tricobalt phosphide (Cmcm) / r2SCAN / enthalpy of formation: -0.02 eV atom⁻¹
V7O8 (vanadium oxide) (C2/m) / r²SCAN+U / computed minimum vertical gap between the valence and conduction bands: 0.39 eV
Ca5Mn3As2F10 (Cm) / r²SCAN+U / average volume per atom: 15.3 Å³ per atom
LuThPt (Fmmm) / the learned potential PET-OMATPES / MLIP energy of the lowest competing structure found relative to the crystal (both relaxed with the same MLIP): -118 meV atom⁻¹
lithium orthothiostannate (I-42m) / r2SCAN / enthalpy of formation: -1.17 eV atom⁻¹
CsNaMn4P4 (cesium sodium manganese phosphide) (I4mm) / r2SCAN / crystal density: 3.59 g/cm^3 / energy above the convex hull of competing phases: 65 meV atom⁻¹ / E_coh: 3.42 eV atom⁻¹ / DOS(E_F): 0.70 per eV per atom
Na2NiTcO4 (sodium nickel technetium oxide) (P2/m) / r²SCAN+U (remark: the magnetic order is undecided) / net spin moment: 0.00 Bohr magnetons per atom
titanium dioxide (I4132) / PBE / net spin moment: 0.00 Bohr magnetons per atom
TlZrF6 (Fm-3m) / r2SCAN / average volume per atom: 21.3 Å³ per atom
Rh-Cu-In compound Rh2CuIn (Fm-3m) / r2SCAN / net spin moment: 0.00 Bohr magnetons per atom
Sc3TiAs4 (P4/mmm) / r2SCAN / computed E_g: 0.00 eV
Ru2VSi (ruthenium vanadium silicide) (Fm-3m) / r2SCAN / enthalpy of formation: -0.64 eV atom⁻¹
Ti6O11 (titanium oxide) (Imm2) / r²SCAN+U / crystal density: 3.74 g/cm^3 / energy above the convex hull of competing phases: 85 meV atom⁻¹
orthorhombic CsPbBr3 (Pnma) / mBJ / computed difference between the lowest direct gap and the fundamental band gap in mBJ: 0.10 eV
ThFeNi2Pt2 (Amm2) / r2SCAN / crystal density: 13.80 g/cm^3 / energy above the convex hull of competing phases: 132 meV atom⁻¹ / E_coh: 5.80 eV atom⁻¹ / DOS(E_F): 0.72 per eV per atom
LuMoB4 (lutetium molybdenum boride) (Cmmm) / r2SCAN / enthalpy of formation: -0.67 eV atom⁻¹
PNH3Cl3 (Cmc21), treated as non-magnetic / r²SCAN+D4 / enthalpy of formation: -0.62 eV atom⁻¹
AgScZrSe4 (silver scandium zirconium selenide) (Imma) / PBE / net spin moment: 0.00 Bohr magnetons per atom
LaMnSiN3 (Cm) / HSE06 / enthalpy of formation: -1.06 eV atom⁻¹
HfV2N (hafnium vanadium nitride) (P4/nmm) / r2SCAN / enthalpy of formation: -0.99 eV atom⁻¹
Rb2PdBr5 (rubidium palladium bromide) (P4/mmm) / r²SCAN+rVV10 / crystal density: 4.14 g/cm^3 / energy above the convex hull of competing phases: 7 meV atom⁻¹ / E_coh: 2.91 eV atom⁻¹ / DOS(E_F): 0.09 per eV per atom
CsLuF4 (cesium lutetium fluoride) (Fmmm) / r2SCAN / net spin moment: 0.00 Bohr magnetons per atom
Cs-K-Nb-Sn compound Cs2KNbSn5 (Cmcm) / r2SCAN / crystal density: 4.54 g/cm^3 / energy above the convex hull of competing phases: 99 meV atom⁻¹ / E_coh: 2.99 eV atom⁻¹ / DOS(E_F): 0.37 per eV per atom
RaGeF4 (Aem2) / HSE06 / computed minimum vertical gap between the valence and conduction bands: 5.61 eV